Calculated properties

With hybrid DFT (HSE06), we obtain for substitutional Ge on the Ga site (site 1 of 2) in In₅Ga₂As₇ (space group Cm) (1/6 substitution) (remark: doubtful: it includes the strain energy of another functional's geometry) a substitution energy of 1.46 eV.